DFT results

Compound  System  Functional  Remark  log10 of the prefactor of the reaction from the adsorbed state in s⁻¹ at 250 °C  log10 of the first-order rate constant for reaction of the adsorbed species, in s⁻¹, at 250 °C
clean Mo(110)  reaction [C4H7O]* + Hf(NMe2)4 → NMe2* + [C4H7O]Hf(NMe2)3* (Hf(NMe2)4 = tetrakis(dimethylamido)hafnium) at a full inhibitor layer of butanal (bound by butanal → C4H7O* + ½ H2; 5.9 per nm²), less one molecule per cell,, surface cell area 1.54 nm², p = 10 Pa  transition-state theory on r²SCAN+rVV10  not checked against measurements; from a constrained structure, not a true saddle; with estimated vibrations  9.1  -27.1
clean Ru(0001)  reaction Hf(NMe2)4 → Hf(NMe2)3* + NMe2* (Hf(NMe2)4 = tetrakis(dimethylamido)hafnium) at a full inhibitor layer of benzenethiol (bound by PhSH → C6H5* + S* + ½ H2; 1.9 per nm²), surface cell area 1.57 nm², p = 10 Pa  transition-state theory on r²SCAN+rVV10  not checked against measurements; an unconfirmed saddle; the inhibitors move aside, over an unknown barrier; with estimated vibrations  8.6  -12.3
amorphous SiO2 surface with an OH density of 4.1 nm⁻²  reaction [C2H3O2]* + AlMe2(OiPr) → Me* + [C2H3O2]AlMe(OiPr) (AlMe2(OiPr) = isopropoxodimethylaluminium) at a full inhibitor layer of acetic acid (bound by AcOH + OH* → C2H3O2* + H2O; 3.4 per nm²), surface cell area 1.45 nm², p = 10 Pa  transition-state theory on r²SCAN+rVV10  not checked against measurements; an unconfirmed saddle; one patch of a glass that a learned potential made; the slab has a lower form; with estimated vibrations  13.1  -2.4
amorphous Al2O3 with 7.2 OH per nm²  reaction O-[C3H9Si]* + AlMe3 → O-AlMe2* + [C3H9Si]Me (AlMe3 = trimethylaluminium) at a full inhibitor layer of (dimethylamino)trimethylsilane (bound by SiMe3(NMe2) + H* → SiC3H9* + C2H7N; 2.7 per nm²), less one molecule per cell,, 1.11 nm² cell, gas at 10 Pa  transition-state theory on r²SCAN+rVV10  not checked against measurements; from a constrained structure, not a true saddle; one patch of a glass that a learned potential made; the slab has a lower form; with estimated vibrations  13.1  -6.9
bare W(110)  reaction HfCp(NMe2)3 → Hf(C5H5)(NMe2)2* + NMe2* (HfCp(NMe2)3 = (cyclopentadienyl)tris(dimethylamido)hafnium) at a full inhibitor layer of acetic acid (bound by AcOH → C2H3O2* + ½ H2; 7.4 per nm²), 1.48 nm² cell, gas at 10 Pa  transition-state theory on r²SCAN+rVV10  not checked against measurements; from a constrained structure, not a true saddle; the inhibitors move aside, over an unknown barrier; with estimated vibrations  8.2  -64.4
amorphous Si3N4 surface with 4.3 NH2 nm⁻² and 4.3 NH nm⁻²  reaction N-H* + AsH3 → N-AsH2* + H2, surface cell area 1.16 nm², p = 10 Pa  transition-state theory on r²SCAN+rVV10  this method missed its lab check on sticking probabilities; its edge-sharing tetrahedra may be unusually reactive; one patch of a glass that a learned potential made; the saddle covers only part of the step; the slab has a lower form  11.0  -10.9
clean Cu(111)  reaction Hf(NEtMe)4 → Hf(NEtMe)3* + NEtMe* (Hf(NEtMe)4 = tetrakis(ethylmethylamido)hafnium) at a full inhibitor layer of ethanol (bound by EtOH → C2H5O* + ½ H2; 4.7 per nm²), surface cell area 1.48 nm², p = 10 Pa  transition-state theory on r²SCAN+rVV10  not checked against measurements; from a constrained structure, not a true saddle; the inhibitors move aside, over an unknown barrier; with estimated vibrations  10.9  0.1
bare TiN(100)  reaction Ru(EtCp)2 → C14H17Ru* + H* (by C-H scission, with the H going to the surface's N; Ru(EtCp)2 = bis(ethylcyclopentadienyl)ruthenium), 1.16 nm² cell, gas at 10 Pa  transition-state theory on r²SCAN+rVV10  this method missed its lab check on sticking probabilities; crowded by its periodic images; its electronic state is in doubt; with estimated vibrations  13.2  5.4
amorphous HfO2 surface with an OH density of 6.7 nm⁻²  reaction O-H* + Hf(MeCp)2Me(OMe) → O-Hf(MeCp)2(OMe)* + CH4 (Hf(MeCp)2Me(OMe) = methoxo(methyl)bis(methylcyclopentadienyl)hafnium) at a full inhibitor layer of bis(dimethylamino)dimethylsilane (bound by SiMe2(NMe2)2 + H* → SiC4H12N* + C2H7N; 1.7 per nm²), less one molecule per cell,, surface cell area 1.19 nm², p = 10 Pa  transition-state theory on r²SCAN+rVV10  not checked against measurements; a spectator ligand has slipped on or left its metal; one patch of a glass that a learned potential made; with estimated vibrations  10.1  -5.1